First-principles data

MgO$_{8}$V$_{4}$ (Cm, monoclinic); r2SCAN+U; average atomic basin volume of magnesium from Bader analysis 5.6 Å³; average atomic basin volume of vanadium from Bader analysis 7.5 Å³; average atomic basin volume of oxygen from Bader analysis 13.5 Å³